Computed values

formula & symmetry & system & functional & remark & result \\
\hline
SnGeSi$_{2}$O$_{8}$ & Pmmm & - & RPBE & - & hole mass (harmonic mean over directions) 1.677 m_e \\
Zn2SnSiO6 & R3 & - & r²SCAN & doubtful & hole mass (harmonic mean over directions) 2.131 m_e \\
ordered Sn$_{0.25}$Si$_{0.75}$S$_{2}$ & C2 & [010]–[001] shear strain: +3.6% & GGA-PBE & doubtful & hole mass (harmonic mean over directions) 1.000 m_e \\
Rb$_{4}$IrAuC$_{4}$ & P-3m1 & - & GGA-PBEsol & doubtful & hole mass (harmonic mean over directions) 0.541 m_e \\
W$_{3}$MoSSe$_{7}$ & P3m1 & ε$_{biax}$ = +2% in the (0001) plane & optB88-vdW & - & hole mass (harmonic mean over directions) 0.874 m_e \\
ordered Ge$_{1.5}$Si$_{1.5}$N$_{4}$ & Cc & ε$_{biax}$ = -0.75% in the (001) plane & GGA-PBE & doubtful & hole mass (harmonic mean over directions) 1.565 m_e \\
SnSiC2 & P3m1 & P3m1 order with 38% unlike pairs & GGA-PBEsol & - & hole mass (harmonic mean over directions) 0.515 m_e; energy relative to the P3m1 order with 25% unlike pairs -7.030 meV/atom \\
ordered Sc$_{0.5}$Ga$_{0.5}$N & P3m1 & ε$_{biax}$ = +3% in the (11-20) plane & SCAN & doubtful & hole mass (harmonic mean over directions) 0.940 m_e \\
Sb$_{2}$SeTe$_{2}$ & - & two-dimensional crystal, biaxially strained in plane by +0.75% & GGA-PBEsol & - & hole mass (harmonic mean over directions) 0.516 m_e; energy relative to the unstrained cell 0.790 meV/atom; mean in-plane stress, positive in tension 0.598 N/m \\
Al$_{2}$B$_{4}$N$_{5}$P & P3m1 & - & r²SCAN+D3(BJ) & - & hole mass (harmonic mean over directions) 0.230 m_e \\
TiPtS$_{4}$ & P2/m & - & GGA-PBE & doubtful: the gap is so narrow that the bands may be inverted & hole mass (harmonic mean over directions) 0.420 m_e \\
Sc$_{2}$InGa$_{2}$N$_{5}$ & R3m & - & GGA-PBEsol & - & hole mass (harmonic mean over directions) 0.650 m_e \\
PbF$_{2}$ & P2$_{1}$2$_{1}$2$_{1}$ & constrained to the SnF$_{2}$ lattice & GGA-PBEsol & doubtful & hole mass (harmonic mean over directions) 2.382 m_e \\
Pb$_{2}$ZrTiO$_{6}$ & Pmm2 & ε$_{biax}$ = -0.5% in the (001) plane & GGA-PBEsol & doubtful & hole mass (harmonic mean over directions) 0.509 m_e \\
BaSr2Sn3O9 & P4/mmm & - & optB88-vdW & - & hole mass (harmonic mean over directions) 1.364 m_e \\
Sr$_{2}$HfZrO$_{6}$ & P4/mmm & - & mBJ & doubtful & hole mass (harmonic mean over directions) 1.515 m_e \\
Al4P3As & Amm2 & - & r²SCAN & - & hole mass (harmonic mean over directions) 0.357 m_e \\
SbAsF6 & Pm & +5.4% shear strain between [100] and [010] & PBE+D3(BJ) & - & hole mass (harmonic mean over directions) 2.088 m_e; energy relative to the unstrained cell 1.021 meV/atom; shear stress 0.449 GPa \\
W4S7Se & P3m1 & - & rev-vdW-DF2 & - & hole mass (harmonic mean over directions) 0.901 m_e \\
YSc$_{2}$In$_{3}$N$_{6}$ & P3m1 & ε$_{biax}$ = +2% in the (0001) plane & GGA-PBEsol & - & hole mass (harmonic mean over directions) 0.657 m_e; energy relative to the unstrained cell 12.10 meV/atom; mean in-plane stress, positive in tension 7.704 GPa \\
Zn2SnGeO6 & R3 & -1% uniaxial strain along [0001] & LDA & - & hole mass (harmonic mean over directions) 2.314 m_e; energy relative to the unstrained cell 0.712 meV/atom; uniaxial stress, positive in tension -1.935 GPa \\
SrAl$_{2}$HfO$_{6}$ & R32 & constrained to the BaAl$_{2}$HfO$_{6}$ lattice & r²SCAN & doubtful & hole mass (harmonic mean over directions) 1.674 m_e \\
YGaN$_{2}$ & P3m1 & - & LDA & doubtful & hole mass (harmonic mean over directions) 5.834 m_e \\
B$_{3}$AlP$_{4}$ & Cm & - & r²SCAN & - & hole mass (harmonic mean over directions) 0.328 m_e \\